First-principles data

V5Ge3 in P63/mcm, (10-10) surface, ending in Ge over V
functional: DFT (r2SCAN)
specific surface energy: 2.00 J m⁻²

RbBa4Sb3O in I4/mcm, (100) surface, ending in 2 Ba over Sb
functional: r²SCAN+rVV10
specific surface energy: 0.45 J m⁻²

K3Zr(SO4)F5·H2O in P2_1/c, (021) surface, terminated by K over H
functional: DFT (r2SCAN)
specific surface energy: 0.26 J m⁻²

Mg2ZnO3 in P-3m1, (10-11) surface, terminated by a half-occupied layer of Zn over O
functional: DFT (r2SCAN)
specific surface energy: 1.53 J m⁻²

SrPb in Cmcm, (010) surface, terminated by Sr over Pb
functional: DFT (r2SCAN)
specific surface energy: 0.36 J m⁻²

ScGeSe in P4/nmm, (001) surface, terminated by Se over Sc
functional: DFT (r2SCAN)
specific surface energy: 0.33 J m⁻²

CsN3O4 in Pca2_1, (100) surface, terminated by O over Cs and N
functional: DFT (r2SCAN)
specific surface energy: 0.14 J m⁻²

CdSnAs2 in P-4m2, (001) surface, ending in half a plane of Cd over As
functional: r²SCAN+rVV10
specific surface energy: 0.56 J m⁻²

Fe5Co in P-3m1, (10-10) surface, terminated by 2 Fe over FeCo
functional: DFT (r2SCAN)
specific surface energy: 2.71 J m⁻²

Ba3GdInS6 in R-3c, (05-54) surface, ending in S over S and S
functional: r²SCAN+rVV10
specific surface energy: 0.83 J m⁻²

CsBiNb2O7 in Pmc2_1, (210) surface, terminated by O over O, O, Nb and CsBiO
functional: DFT (r2SCAN)
specific surface energy: 0.68 J m⁻²

tetragonal Fe3B in I-4, (100) surface, terminated by Fe over B
functional: DFT (r2SCAN)
specific surface energy: 2.63 J m⁻²

Zr3Pd4Bi2Sb2 in I-42m, (001) surface, ending in half a plane of ZrBi2 over 2 Pd
functional: DFT (r2SCAN)
specific surface energy: 1.37 J m⁻²

Sr2InIrO6 double perovskite, (010) surface, terminated by O over O and SrO
functional: DFT (r2SCAN)
specific surface energy: 1.37 J m⁻²

BaGaAlSe4 in P4/nbm, (210) surface, ending in BaSe (out of BaGaAlSe2) over Se, GaAlSe (out of BaGaAlSe2) and Se
functional: r²SCAN+rVV10
specific surface energy: 0.52 J m⁻²

Cd(H2PO3)2·H2O in P-1, (010) surface, terminated by H over O
functional: r²SCAN+rVV10
specific surface energy: 0.27 J m⁻²

NbRuB in Pmma, (311) surface, ending in RuB over 2 B
functional: DFT (r2SCAN)
specific surface energy: 2.79 J m⁻²

Cr2XeF10 in P-1, (100) surface, ending in F over XeF
functional: r²SCAN+U+rVV10
specific surface energy: 0.14 J m⁻²

LaInTeO6 in P312, (11-22) surface, terminated by O over O
functional: DFT (r2SCAN)
specific surface energy: 1.10 J m⁻²

TiCuSi2 in P4/nmm, (100) surface, terminated by TiCuSi2 over TiCuSi2
functional: DFT (r2SCAN)
specific surface energy: 2.15 J m⁻²

ScHf4N5 in R-3m, (10-11) surface, terminated by a half-occupied layer of Sc over N
functional: DFT (r2SCAN)
specific surface energy: 2.54 J m⁻²

Mg4MnO5 in C2/m, (201) surface, terminated by a half-occupied layer of O over Mg and O
functional: r²SCAN+U
specific surface energy: 1.43 J m⁻²

CoAs2O6 in P-31m, (10-11) surface, terminated by O over O and As
functional: r²SCAN+U
specific surface energy: 1.04 J m⁻²

Ba4Ga2O7 in P21/c, (010) surface, ending in Ba over Ba2O
functional: DFT (r2SCAN)
specific surface energy: 0.74 J m⁻²